[transition-state theory on r2SCAN on r2SCAN+rVV10 geometries] amorphous SiBCN (hydrogen content 8 at.%, cell composition Si28B24N54C8H10), one CH4 molecule (remark: not checked against measurements; the glass is a bond-switching model; may hold only below about 10^5 Pa; for the intact gas, which may also react with the glass; uncertain by an order of magnitude or more; a real film may be far more permeable): log10 of the permeability in mol/(m s Pa) (dilute gas, 25 °C, median over 5 cells) = -55.9
[transition-state theory on PBE0-D3(BJ) on r2SCAN+rVV10 geometries] Si44N62H26 supercell representing amorphous SiN:H with 20 at% H, one Ar atom (remark: not checked against measurements; the glass is a bond-switching model; uncertain by an order of magnitude or more; a real film may be far more permeable): log10 of the permeability in mol/(m s Pa) (dilute gas, 25 °C, median over 5 cells) = -66.5, log10 of the permeability in mol/(m s Pa) (dilute gas, 200 °C, median over 5 cells) = -47.2, log10 of the permeability in mol/(m s Pa) (dilute gas, 400 °C, median over 5 cells) = -37.5
[transition-state theory on rev-vdW-DF2 on r2SCAN+rVV10 geometries] SiO2 (amorphous), one CO2 molecule (remark: not checked against measurements; a learned potential made the glass; may hold only below about 10^4 Pa; uncertain by an order of magnitude or more; a real film may be far more permeable): log10 of the permeability in mol/(m s Pa) (dilute gas, 25 °C, median over 5 cells) = -29.9
[transition-state theory on r2SCAN on r2SCAN+rVV10 geometries] Si3N4 (amorphous), one H2 molecule (remark: not checked against measurements; a learned potential made the glass; for the intact gas, which may also react with the glass; uncertain by an order of magnitude or more; a real film may be far more permeable; in some cells the gas reacts beyond the saddle): log10 of the permeability in mol/(m s Pa) (dilute gas, 25 °C, median over 5 cells) = -64.9, log10 of the permeability in mol/(m s Pa) (dilute gas, 200 °C, median over 5 cells) = -45.9, log10 of the permeability in mol/(m s Pa) (dilute gas, 400 °C, median over 5 cells) = -36.3, log10 of the permeability in mol/(m s Pa) (dilute gas, 900 °C, median over 5 cells) = -26.6
[transition-state theory on r2SCAN+rVV10] 7 at.% F-doped silica glass (SiOF) modeled as Si36F8O68, one Cl2 molecule, bottleneck of one cell, ring = 11 Si + 11 O, d(bottleneck center–nearest atom) = 2.14 Å in the unperturbed host, guest–host d_min = 2.73 Å for Cl···O (remark: not checked against measurements; the glass is a bond-switching model; uncertain by an order of magnitude or more; a real film may be far more permeable): log10 of the permeability in mol/(m s Pa) (that cell's, dilute gas, 200 °C) = -31.3, log10 of the permeability in mol/(m s Pa) (that cell's, dilute gas, 400 °C) = -26.8, log10 of the permeability in mol/(m s Pa) (that cell's, dilute gas, 900 °C) = -22.1
[transition-state theory on r2SCAN+rVV10] Al3O3N (amorphous), one Ar atom (remark: not checked against measurements; a learned potential made the glass; uncertain by an order of magnitude or more; a real film may be far more permeable; in some cells one of the path's saddles is unconfirmed, so the barrier may be too low, or a lower path may be missing): log10 of the permeability in mol/(m s Pa) (dilute gas, 25 °C, median over 5 cells) = -108.2, log10 of the permeability in mol/(m s Pa) (dilute gas, 200 °C, median over 5 cells) = -73.5, log10 of the permeability in mol/(m s Pa) (dilute gas, 400 °C, median over 5 cells) = -55.8
[transition-state theory on r2SCAN+rVV10] Si2N2O (amorphous), one Ar atom, at the bottleneck of one cell, ring of 6 Si, 5 N and 1 O atoms, centered 1.82 Å from the nearest atom of the unperturbed glass, shortest contact Ar–N 2.39 Å (remark: not checked against measurements; a learned potential made the glass; uncertain by an order of magnitude or more; a real film may be far more permeable): log10 of the permeability in mol/(m s Pa) (that cell's, dilute gas, 25 °C) = -92.2, log10 of the permeability in mol/(m s Pa) (that cell's, dilute gas, 200 °C) = -63.4, log10 of the permeability in mol/(m s Pa) (that cell's, dilute gas, 400 °C) = -48.9, log10 of the permeability in mol/(m s Pa) (that cell's, dilute gas, 900 °C) = -34.2
[transition-state theory on r2SCAN+rVV10] amorphous SiOCN (hydrogen content 11 at.%, cell composition Si40O40N18C10H14), one Kr atom, migration bottleneck in a single cell, within a ring of 9 Si, 6 N and 3 O, nearest atom of the unperturbed glass 1.64 Å from the center, Kr–H the shortest contact at 2.42 Å (remark: not checked against measurements; the glass is a bond-switching model; may hold only below about 10^4 Pa; uncertain by an order of magnitude or more; a real film may be far more permeable): log10 of the permeability in mol/(m s Pa) (that cell's, dilute gas, 25 °C) = -40.5
[transition-state theory on r2SCAN+rVV10] P-doped amorphous SiO2 (PSG) with eight Si atoms for every P atom (simulation cell Si32P4O74), one He atom, in the ring of 5 Si, 1 P and 6 O forming one cell's limiting constriction, whose centre lies 2.12 Å from the nearest atom of the undistorted network, shortest contact 2.33 Å for He···O (remark: not checked against measurements; the glass is a bond-switching model; uncertain by an order of magnitude or more; a real film may be far more permeable): log10 of the permeability in mol/(m s Pa) (that cell's, dilute gas, 25 °C) = -18.7, log10 of the permeability in mol/(m s Pa) (that cell's, dilute gas, 200 °C) = -16.7, log10 of the permeability in mol/(m s Pa) (that cell's, dilute gas, 400 °C) = -15.7, log10 of the permeability in mol/(m s Pa) (that cell's, dilute gas, 900 °C) = -14.6
[transition-state theory on r2SCAN+rVV10] Si30C10O55H30 supercell representing OSG (SiCOH) with 1 terminal methyl per 3 Si, one Cl2 molecule, in the limiting constriction of one cell, whose centre lies 1.52 Å from the nearest atom of the undistorted network, shortest contact 2.46 Å for Cl···H (remark: not checked against measurements; the glass is a bond-switching model; may hold only below about 10^4 Pa; a lower path may be missing; uncertain by an order of magnitude or more; a real film may be far more permeable): log10 of the permeability in mol/(m s Pa) (that cell's, dilute gas, 25 °C) = -24.0
[transition-state theory on rev-vdW-DF2 on r2SCAN+rVV10 geometries] OSG network (SiCOH) of composition Si22C22O33H66 with as many CH3 groups as silicon atoms, one N2 molecule (remark: not checked against measurements; the glass is a bond-switching model; uncertain by an order of magnitude or more; a real film may be far more permeable; in some cells what the saddle joins is unconfirmed, or a lower path may be missing, or the top is approximate, as no saddle converged, or the gas only turns or shifts at the saddle, or one of the path's saddles is unconfirmed, so the barrier may be too low): log10 of the permeability in mol/(m s Pa) (dilute gas, 25 °C, median over 5 cells) = -19.8, log10 of the permeability in mol/(m s Pa) (dilute gas, 200 °C, median over 5 cells) = -17.8, log10 of the permeability in mol/(m s Pa) (dilute gas, 400 °C, median over 5 cells) = -16.8
[transition-state theory on r2SCAN on r2SCAN+rVV10 geometries] bridged organosilica glass (SiCOH) with 25% CH2 and 75% O bridges (simulated as Si32C16O48H32), one HCl molecule (remark: not checked against measurements; the glass is a bond-switching model; may hold only below about 10^4 Pa; uncertain by an order of magnitude or more; a real film may be far more permeable; in some cells the top is approximate, as no saddle converged, or what the saddle joins is unconfirmed, or the barrier is only a lower bound for its path, or a lower path may be missing): log10 of the permeability in mol/(m s Pa) (dilute gas, 25 °C, median over 5 cells) = -31.2
[transition-state theory on PBE0-D3(BJ) on r2SCAN+rVV10 geometries] OSG network (SiCOH) of composition Si27C18O45H54 with 1.5 silicon atoms per CH3 group, one Ar atom (remark: not checked against measurements; the glass is a bond-switching model; uncertain by an order of magnitude or more; a real film may be far more permeable; in some cells what the saddle joins is unconfirmed, or the top is approximate, as no saddle converged): log10 of the permeability in mol/(m s Pa) (dilute gas, 25 °C, median over 5 cells) = -17.1, log10 of the permeability in mol/(m s Pa) (dilute gas, 200 °C, median over 5 cells) = -15.8, log10 of the permeability in mol/(m s Pa) (dilute gas, 400 °C, median over 5 cells) = -15.1
[transition-state theory on PBE0-D3(BJ) on r2SCAN+rVV10 geometries] amorphous TiO2, one H2 molecule (remark: not checked against measurements; a learned potential made the glass; for the intact gas, which may also react with the glass; uncertain by an order of magnitude or more; a real film may be far more permeable; in some cells a lower path may be missing): log10 of the permeability in mol/(m s Pa) (dilute gas, 25 °C, median over 5 cells) = -39.2, log10 of the permeability in mol/(m s Pa) (dilute gas, 200 °C, median over 5 cells) = -29.7, log10 of the permeability in mol/(m s Pa) (dilute gas, 400 °C, median over 5 cells) = -24.9
[transition-state theory on r2SCAN+rVV10] hydrogenated amorphous silicon carbonitride (SiCN:H) with 39% H (modelled as Si36N22C28H54), one NH3 molecule, at one cell's bottleneck, in a ring of 12 Si, 5 C and 7 N atoms, centred 1.38 Å from the nearest atom of the undisturbed glass, closest contact H to H 1.83 Å (remark: not checked against measurements; the glass is a bond-switching model; a lower path may be missing; uncertain by an order of magnitude or more; a real film may be far more permeable): log10 of the permeability in mol/(m s Pa) (that cell's, dilute gas, 200 °C) = -29.5, log10 of the permeability in mol/(m s Pa) (that cell's, dilute gas, 400 °C) = -25.4
[transition-state theory on r2SCAN+rVV10] ZrO2 (amorphous), one Ne atom, bottleneck of one cell, ring = 4 Zr + 4 O, d(bottleneck center–nearest atom) = 1.56 Å in the unperturbed host, guest–host d_min = 2.07 Å for Ne···O (remark: not checked against measurements; a learned potential made the glass; uncertain by an order of magnitude or more; a real film may be far more permeable): log10 of the permeability in mol/(m s Pa) (that cell's, dilute gas, 25 °C) = -57.6, log10 of the permeability in mol/(m s Pa) (that cell's, dilute gas, 200 °C) = -41.5, log10 of the permeability in mol/(m s Pa) (that cell's, dilute gas, 400 °C) = -33.4